| Compound | Space group | Case | Functional | Result |
|---|---|---|---|---|
| Sc4AsSe3 | Cmmm | (001) in-plane biaxial strain of +3%, no out-of-plane cell relaxation | PBEsol | electronic density of states near the Fermi level (within about 0.2 eV) 0.498 states/eV per atom; elastic strain energy 21.07 meV atom⁻¹; mean biaxial stress (tension positive) 5.316 GPa |
| SnZr3 | P63/mmc | - | CHGNet 0.3.0 (machine-learned potential) | frequency of the lowest Γ-point optical mode (negative values denote imaginary frequencies) 33.26 1/cm |